crystal & space group & case & functional & remark & result \\
\hline
NiAs-type SnIr & - & - & MACE-MPA-0 (machine-learned potential) & - & bulk modulus 168 GPa \\
C8H10N2O6 & P1 & at a pressure of 4.5 GPa & DD-RSH-CAM & - & theoretical smallest direct gap 6.140 eV \\
PuPt2Si2 (plutonium platinum silicide) & P4/nmm & biaxially strained by +1.5% in the (001) plane & GGA-PBEsol & not the ground state & volume 17.3 Å³ per atom \\
La-Zn-Ga compound LaZnGa3 & I-4m2 & shear strain of +5.4% between the [100] and [001] directions & HSE & - & theoretical band gap 0.00 eV \\